DFT results

When the reaction O-Zr(NMe2)3* + O3 → O-Zr(NMe2)2(NMeCH2-OOOH)* (oxidant's insertion; following O-H* + Zr(NMe2)4 → O-Zr(NMe2)3* + HNMe2; the grafted Zr is bonded to two O of the surface) on hydroxylated monoclinic ZrO₂(-111) with 4.5 bridging OH/nm² (lateral cell area of 1.33 nm²) is calculated with r²SCAN+rVV10 (remark: not checked against measurements), the E(product) − E(separated reactants) is -2.25 eV and the E_rxn at the most stable site found (product vs. separated reactants) is -2.66 eV.